DFT results

1. Hf2Si (space group I4/mcm, No. 140): DFT-r2SCAN frequency of the lowest Γ-point optical mode (negative values denote imaginary frequencies) 110.7 cm⁻¹
2. CsCaP (space group P4/nmm, No. 129): BEEF-vdW incompressibility 21 GPa
3. B4PAsSb2 (space group R3m): DFT-r2SCAN calculated energy band gap 0.7 eV
4. ZrGe2C3 (space group Imm2, No. 44): DFT-HSE06 calculated energy band gap 1.6 eV
5. SrPdAg4 (space group F-43m, No. 216): DFT-r2SCAN near-Fermi-level density of states (DOS, window half-width ≈ 0.2 eV) 0.227 states/eV per atom, free-carrier plasma energy averaged over all directions 4.915 eV, ⟨ρλ⟩ (orientational average) 17.80 10⁻¹⁶ Ω m²
6. wurtzite ZnS (space group P63mc, No. 186), under +3% shear between [0001] and [11-20]: DFT-r2SCAN elastic strain energy 1.590 meV per atom, shear stress τ 0.885 GPa
7. Zr3SnO8 (space group Cm, No. 8): rigid-ion Morse (force field) average volume per atom 15 Å³ per atom
8. CuIn5S4Se4 (space group P-42m, No. 111): DFT-PBEsol polycrystalline shear modulus in the Voigt-Reuss-Hill approximation 17.43 GPa, modulus of elasticity (Hill average) 44.31 GPa, C11 45.69 GPa, C12 27.60 GPa, C13 24.60 GPa
9. Ga4P2AsSb (space group P3m1), +2% uniaxial strain along [1-100]: DFT-r2SCAN cell length a 4.053 Å, c 13.19 Å, crystallographic density D_x 4.819 g cm⁻³, mean nearest-neighbour (NN) spacing 2.418 Å, maximum distance from P to its first-shell neighbors 2.453 Å, average transverse strain -0.444 %
10. CaTa2O6 (space group P4/mmm, No. 123), same cell size and shape as SrTa2O6: mBEEF calculated energy band gap 2.5 eV; vs experimental value: unstrained CaTa2O6 (phase not stated): band gap = 4.0 eV
11. SrHfP2O8 (space group P-3): DFT-HSE06 incompressibility 67 GPa
12. WF3 (space group C2/m), +0.8% biaxial strain in the (001) plane: r2SCAN+rVV10 frequency of the lowest Γ-point optical mode (negative values denote imaginary frequencies) 184.4 cm⁻¹
13. CrMn2Si (space group Fm-3m, No. 225): r2SCAN+rVV10 (remark: doubtful: it includes the strain energy of another functional's geometry) E_form -0.1 eV/atom
14. InAl6P6As (space group R3m, No. 160), same cell size and shape as GaAl6P6As: revPBE0 frequency of the lowest Γ-point optical mode (negative values denote imaginary frequencies) 43.57 cm⁻¹
15. Zr3TaC2N2 (space group R-3m, No. 166), biaxially strained by -1.5% in the (0001) plane: DFT-r2SCAN cell length a 3.193 Å, c 32.09 Å, crystallographic density D_x 8.910 g cm⁻³, mean nearest-neighbour (NN) spacing 2.263 Å, shortest C–X distance (X in the first shell) 2.237 Å, maximum distance from C to its first-shell neighbors 2.287 Å
16. InGa3N4 (space group R3m), +0.75% shear strain between [1-100] and [11-20]: SevenNet-0 (machine-learned potential) (remark: without LO-TO splitting) ω_max(Γ) 653 cm⁻¹
17. Mo4C3 (space group R3m): DFT-PBEsol electron-phonon resistivity at 300 K 45 μΩ·cm
18. Ir3Ga (space group I4/mcm, No. 140): PET-OMAD-S (machine-learned potential) average volume per atom 14 Å³ per atom
19. GaAl2P2Sb (space group P3m1, No. 156): DFT-PBEsol (remark: without LO-TO splitting) ω_max(Γ) 411 cm⁻¹
20. SnPtS2TeSe (space group C2/m, No. 12), uniaxial strain ∥ [010]: +2.4%: rVV10 near-Fermi-level density of states (DOS, window half-width ≈ 0.4 eV) 0.219 states/eV per atom, elastic strain energy 3.621 meV per atom, uniaxial stress (tension positive) 1.895 GPa
21. Mg2Zn2S3Te (space group Amm2), at 2 GPa: DFT-HSE06 cell length a 3.983 Å, unit-cell parameter b 8.066 Å, c 11.37 Å, crystallographic density D_x 3.664 g cm⁻³, mean nearest-neighbour (NN) spacing 2.410 Å, shortest S–X distance (X in the first shell) 2.362 Å
22. Sr3ZnO4 (space group Cmmm): DFT-r2SCAN (remark: doubtful) hole eff. mass (directional harmonic avg.) 0.920 m₀
23. CrB-type VB (space group Cmcm, No. 63), uniaxial strain ∥ [010]: -1.6%: DFT-r2SCAN near-Fermi-level density of states (DOS, window half-width ≈ 0.2 eV) 0.281 states/eV per atom, mean Fermi velocity ⟨v_F⟩ 4.090 10⁵ m/s, elastic strain energy 4.832 meV per atom, uniaxial stress (tension positive) -10.93 GPa
24. Hg2Cd2SeTe3 (space group Fmm2, No. 42): mBJ hole eff. mass (directional harmonic avg.) 0.209 m₀